Hf(NEtMe)4 adsorbed on bare Ta(110), adsorbed as the whole molecule, 0.81 per square nanometre | rev-vdW-DF2 | shortest bond from adsorbate N to surface Ta 2.29 Å